First-principles data

compound; case; functional; remark; result
O vacancy with added S near the interface of amorphous Al2O3 on β-Ga2O3(-201); within non-crystalline Al2O3, 1.1 Å from interface no. 1; TASK; "one site in one model; a metastable level in HSE06; the passivant doesn't stay bonded at the defect; includes a wider rearrangement of the stack; the same calculation in HSE06 missed its lab check"; (+4/+3) CTL referenced to the VBM of β-Ga2O3 1.44 eV
O vacancy with added H near the interface of amorphous SiO2 on β-Ga2O3(-201); at a depth of 1.0 Å inside the β-Ga2O3, measured from interface 1; HSE06; "one site in one model; a metastable level; the passivant doesn't stay bonded at the defect; the defect moves or rebonds away from this site; its depth differs with its charge; this method missed its lab check"; (+2/+1) CTL referenced to the VBM of β-Ga2O3 2.08 eV